Computed values

Within r2SCAN meta-GGA, a (301)-oriented AgAl₈ surface (space group No. 139) is found to have a surface energy σ of 0.9 J/m².
Within r2SCAN meta-GGA, a (111̄)-oriented Ca₇AlRu₁₆O₄₈ surface (space group No. 8) is found to have a surface energy σ of 0.9 J/m².
The (011) surface of Na3Li (space group Immm) was studied in r2SCAN meta-GGA, where its surface energy σ equals 0.3 J/m².
Within r2SCAN meta-GGA, a (103)-oriented La₃Cu₄Ge₄ surface (space group No. 71) is found to have a surface energy σ of 1.2 J/m².
Within r²SCAN+rVV10, the (100) face of laurite (RuS₂) is found to have a surface energy σ of 1.5 J/m².
Within r²SCAN+rVV10, a (101̄0)-oriented Pd₇Ag₂ surface (space group No. 162) is found to have a surface energy σ of 1.9 J/m².
a (311̄)-oriented GdV₂O₄ surface (space group No. 70) was studied in r²SCAN+U+rVV10, where its surface energy σ equals 1.7 J/m².
a (012)-oriented Pd₆P surface (space group No. 14) was studied in r2SCAN meta-GGA, where its surface energy σ equals 1.5 J/m².
Within r2SCAN meta-GGA, a (213̄2)-oriented Nb₅Si₃N surface (space group No. 193) is found to have a surface energy σ of 2.4 J/m².
Within r2SCAN meta-GGA, a (031)-oriented CaMgAl surface (space group No. 74) is found to have a surface energy σ of 0.9 J/m².
Within r2SCAN meta-GGA, a (303̄1)-oriented BaPt₃Au₂ surface (space group No. 191) is found to have a surface energy σ of 1.2 J/m².
a (0001)-oriented RbHgAs surface (space group No. 194) was studied in r²SCAN+rVV10, where its surface energy σ equals 0.5 J/m².
The (211) surface of Zr3As (space group P42/n) was studied in r²SCAN+rVV10, where its surface energy σ equals 2.0 J/m².
a (051)-oriented Lu₇Fe₂Te₂ surface (space group No. 44) (spin-restricted) was studied in r2SCAN meta-GGA, where its surface energy σ equals 0.9 J/m².
Within r2SCAN meta-GGA, a (101̄2)-oriented wurtsalt ZnZrN₂ surface is found to have a surface energy σ of 1.4 J/m².
Within r2SCAN meta-GGA, the (0001) surface of Pt3In2 (space group P63/mmc) is found to have a surface energy σ of 1.1 J/m².
a (110)-oriented Ru₃Si surface (space group No. 123) was studied in r2SCAN meta-GGA, where its surface energy σ equals 2.5 J/m².
Within r2SCAN meta-GGA, the (411) surface of Y4Sb3 (space group I-43d) is found to have a surface energy σ of 0.9 J/m².
a (401)-oriented ScHf₅N₄ surface (space group No. 12) was studied in DFT-LDA, where its surface energy σ equals 2.4 J/m².
Within r²SCAN+rVV10, a (112̄2)-oriented Sc₁₀Ge₃Te₃ surface (space group No. 189) is found to have a surface energy σ of 1.2 J/m².
Within r2SCAN meta-GGA, a (101)-oriented ErFeIr surface (space group No. 74) is found to have a surface energy σ of 2.0 J/m².
Within r2SCAN meta-GGA, a (101)-oriented V₂Cr₃Si₃ surface (space group No. 72) is found to have a surface energy σ of 2.0 J/m².
Within r²SCAN+rVV10, a (201)-oriented IrAsTe surface (space group No. 198) is found to have a surface energy σ of 1.7 J/m².
Within r2SCAN meta-GGA, a (101)-oriented Ta₅GaSn₂ surface (space group No. 140) is found to have a surface energy σ of 1.8 J/m².